First-principles data

GGA-PBE gives a carbon-on-nitrogen substitution (next to 3 In and 3 Y) in ordered YSc$_{0.5}$In$_{0.5}$N$_2$ [R3m, no. 160] (25% C) (remark: doubtful: the moment doesn't fit the electron count, so bands are partly filled on this k-mesh) a net spin magnetization integrated over the cell of 0.657 μ_B and a largest atomic spin magnetic moment of 0.548 μ_B.

PBEsol+D3(BJ) predicts that a two-dimensional crystal of magnesium aluminium hydride [P$\bar{3}$m1, no. 164] (3 layers) has a cleavage energy of 0.5 J m⁻².

PBE+D3(BJ) gives a two-dimensional crystal of ZrSnS$_4$ [P2/m, no. 10] (1 layer) (remark: doubtful: the gap is so narrow that the bands may be inverted) a conduction-band effective mass of 0.36 m0.

r²SCAN gives a sheet of MoSTe [R3m] (2 layers) (remark: doubtful) an E$_{vac}$ − E$_{CBM}$ of 3.3 eV.

WC predicts that the (11-20) surface of wurtzite AlSb [P63mc] (13.1 Å film) has an E$_{vac}$ − E$_{CBM}$ of 3.7 eV. When AlSb (zincblende, F-43m) is measured, the electron affinity is 3.65 eV.

PET-OMAD-S (machine-learned potential) gives the (010) ordered Hf$_{0.25}$Zr$_{0.75}$O$_2$ surface [Immm, no. 71] (6.9 Å film) a surface energy per unit area of 0.8 J m⁻².

PET-OMat-S (machine-learned potential) gives CaY$_2$Se$_4$ [P2/m, no. 10] a Θ$_D$ (elastic) of 262.2 K.

GGA-PBEsol gives osbornite (titanium(III) nitride) a DOS near E$_F$ (about ±0.4 eV) of 0.405 states/eV per atom.

optB88-vdW gives lanthanum scandium oxide [R$\bar{3}$c, no. 167] a hole conductivity effective mass (directional harmonic mean) of 0.836 m0.

PET-OMAD-S (machine-learned potential) gives ordered K$_{0.25}$Na$_{0.75}$ [Fm$\bar{3}$m, no. 225] a bulk modulus of 6 GPa.

LDA gives the (11$\bar{2}$0) ordered In$_{0.2}$Ga$_{0.8}$As surface [R3m, no. 160] (4.1 Å film) an E$_{vac}$ − E$_{CBM}$ of 3.8 eV.

GGA-PBE predicts that Sr$_2$TiSnO$_6$ [Fm$\bar{3}$m, no. 225] has an atomic volume of 13 Å³ per atom.

GGA-PBE predicts that GdYAl2O6 [R32] has an atomic volume of 10 Å³ per atom.

LDA predicts that a neutral vacancy on the oxygen sublattice (next to 3 Sn) in HfSnO$_4$ [P2$_1$/m, no. 11] (24-atom cell, from the pure elements) has an E$_f$ of 4.0 eV.

GGA-PBEsol gives neutral antisite lead on the selenium sublattice in ordered PbS$_{0.5}$Se$_{0.5}$ [R$\bar{3}$m, no. 166] (28-atom cell, from the pure elements) an E$_f$ of 2.8 eV.

GGA-PBE gives an indium-on-germanium substitution in cubic dimagnesium germanide (1 in 8) (remark: doubtful) a net spin magnetization integrated over the cell of 0.341 μ_B and a largest atomic spin magnetic moment of 0.048 μ_B.